compound; symmetry; theory; remark; ΔH_mix relative to In2Al3P4As (Imm2) and In2Ga3P4As (Imm2) [meV atom⁻¹]
ordered In0.4Al0.2Ga0.4P0.8As0.2; Cm, no. 8; r2SCAN+D4; doubtful: it includes the strain energy of another functional's geometry; -0.882